Calculated properties

compound & symmetry & case & functional & remark & result \\
\hline
near-interfacial O_i defect in a SiO2/Si3N4 stack & - & 3.2 Å into the amorphous Si3N4 from interface 1, bonded to 2 Si at charge 0, bonded to 2 Si at charge -2, Fermi level at the VBM of amorphous Si3N4, against O2 molecules & HISS & one site in one model; not checked against measurements & formation energy (q = 0) -3.73 eV \\
a-InGaZnO4 at a low density of 4.75 g/cm³ & - & Ga atom (bonded to 4 O; 3.73 Å from the defect) at interstitial H (charge +1; as a hydroxyl; nearest metals Zn at 2.6 Å, In at 2.6 Å, In at 2.7 Å, Ga at 3.3 Å and Ga at 3.6 Å) & LAK on r²SCAN geometries & such values missed their lab check; a learned potential made the glass; includes a lasting rearrangement of the glass; the sign means little, as η is near 1 & nuclear quadrupole coupling constant C_Q of ⁷¹Ga 6.4 MHz \\
wet chemical oxidation of the Si-Si bond of Si(OH)3-SiH3 (Si cluster model) with aqueous H2O2 & - & 3 additional explicit water molecules, 1 M etchant, stepwise oxidation & LC-ωPBE-D3(BJ)/SMD//B3LYP-D4 & this method missed its lab check & relative Gibbs energy of the pre-reactive complex (25 °C, separated reactants as zero) 22.7 kJ/mol; Gibbs energy change from the separated reactants to the first intermediate (adduct) at 25 °C 77.9 kJ/mol; Gibbs free energy of the second intermediate (adduct) relative to the separated reactants at 25 °C 63.3 kJ/mol; Gibbs energy of the third transition state relative to the separated reactants (Si-O forms, Si-Si breaks, O-O breaks and 2 H transfers, 25 °C) 125.7 kJ/mol; product-complex free energy at 25 °C, referenced to the free reactants -523.5 kJ/mol \\
TiN & Fm-3m & type-B close-packed step edge with a triangular microfacet on the N-terminated (111) face, stepped (332) surface, terraces 13.8 Å across, non-reconstructed one-layer step, edge termination of second-lowest PBEsol formation energy with chemical potentials halfway between their limits, most undercoordinated atom N (2 neighbors), N-enriched by 0.33 atoms per repeat length compared with bulk and terraces & LDA on rescaled PBEsol geometries & such dipoles came out smaller than the few measured ones & dipole moment per step-edge period μ_step (positive for a work function decrease) -0.101 D \\
gas-phase dissociative electron attachment e⁻ + RuMe(CO)2 → Ru(CO)2 + CH3⁻ & - & - & CCSD(T)//ωB97X-D3(BJ) & not checked against measurements & E_th (thermochemical, 0 K) 2.03 eV \\
4H-SiC & - & complex of P substituting for Si and N in an interstitial position, 4H polytype, charge 0, Cs symmetry, local vibrational mode: the highest of 3, an asymmetric C-N-P stretch & DFT (r2SCAN) & - & harmonic wavenumber shift Δν for ¹⁵N-for-¹⁴N substitution at the defect's nitrogen atom -31.7 cm^-1; harmonic wavenumber shift on replacing ¹²C with ¹³C at a neighboring site 1.42 Å from the defect N atom -11.6 cm^-1 \\
CH2CHCHCH2O* → CH2CHCHCH2* + O* on Ir(211) & - & - & rev-vdW-DF2 & this method missed its lab check & activation energy from the adsorbed reactant 1.17 eV \\
the aqueous cleavage of the Si-N bond of Si(NH2)3-NHSiH3 (a cluster model of silicon nitride) by HF with HCl & - & 3 further explicit waters, etchant at 1 mol/L, its parts already together, associative path & LC-ωPBE-D3(BJ)/SMD//B3LYP-D4 & this method missed its lab check; the change with temperature is unreliable; probably overstates the barrier, as another protonated group would leave first; ωB97M-V's Si-N barriers are far below those from measured etch rates & log₁₀(k_TST/s⁻¹) per bond (80 °C, [preassociated etchant] = 1 M) 3.8 \\